Within r2SCAN+rVV10, NbIrPt6B in P4/mcc is found to have a bulk modulus B of 257 GPa.

Within DFT (PBEsol), LiLa3Mg2Ag3As6 in No. 157 is found to have a bulk modulus B of 69 GPa.

Within r2SCAN meta-GGA, Hf3N4 in No. 217 is found to have a bulk modulus B of 178 GPa. As measured, Hf3N4 (phase not stated) has a bulk modulus of 227 GPa.

SiNF in Pca21 was studied in r2SCAN meta-GGA, where its bulk modulus B equals 51 GPa.

ScTiN2 in No. 129 was studied in r2SCAN meta-GGA, where its bulk modulus B equals 246 GPa.

MgB in No. 194 was studied in r2SCAN meta-GGA, where its bulk modulus B equals 80 GPa.

Fe5Sn7 in I4mm was studied in r2SCAN meta-GGA, where its bulk modulus B equals 65 GPa.

MgO in No. 194 was studied in r2SCAN meta-GGA, where its bulk modulus B equals 166 GPa. Measurements on MgO (periclase, Fm-3m) find a bulk modulus of 162.2 GPa.